Computed values

ordered Mg<sub>0.5</sub>Zn<sub>0.5</sub>Ir (C2/m)
functional: DFT-r2SCAN
real part of the dielectric function at 633 nm: 2.4
ε″(633 nm): 25

Nb<sub>2</sub>VS<sub>4</sub> (C2/m)
functional: DFT-r2SCAN
Nb 4d partial density of states at the Fermi level per eV per Nb atom: 0.43
V 3d partial density of states at the Fermi level per eV per V atom: 0.50
S 3p partial density of states at the Fermi level per eV per S atom: 0.073

Mg<sub>2</sub>Ni<sub>3</sub>P (R-3m)
functional: DFT-r2SCAN
absorption cross section per unit volume of a small sphere in water from 400 to 700 nm: 19 μm²/μm³
absorption cross section per unit volume of a small sphere in water from 700 to 1350 nm: 4.6 μm²/μm³

iron monoaluminide (R-3m)
functional: DFT-r2SCAN
average Bader charge of Fe: -1.05 e
average Bader charge of Al: 1.05 e